We ran DD-RSH-CAM with spin-orbit coupling on orthorhombic potassium tetrathioantimonate and found that its calculated electronic band gap is 4.60 eV.

When a (01-15)-oriented Bi8Se9 surface (R-3m) is calculated with r2SCAN+D4 (remark: perhaps lowered by a distortion), the surface energy per unit area is 0.44 J/m².

When PtZnNd2O6 (P21/c) is calculated with DFT (r2SCAN) (remark: 4f levels left out), the calculated electronic band gap is 2.15 eV.

We ran DFT (PBEsol) on a (221)-oriented Cr3Si-type Nb3Si surface and found that its surface energy per unit area is 2.35 J/m².